Calculated properties

compound & system & functional & remark & log₁₀ of the forward rate constant k$_{f}$ (s⁻¹) at 200 °C & log₁₀ of the forward rate constant k$_{f}$ (s⁻¹) at 300 °C & log₁₀ of the forward rate constant k$_{f}$ (s⁻¹) at 400 °C & log₁₀ of the surface reaction probability per collision from the gas phase at 300 °C \\
\hline
reaction Ru(cymene)(chd)* → Ru(cyclo[C(C(CH3)2)CHCHC(CH3)CHCH])(chd)* + H* on Ru(0001) & chd: 1,3-cyclohexadiene, cymene: p-cymene & harmonic transition-state theory on r²SCAN+rVV10//rev-vdW-DF2 & the same calculation in rev-vdW-DF2 missed its lab check on barriers & 11.4 & 11.7 & 11.9 & 0.0 \\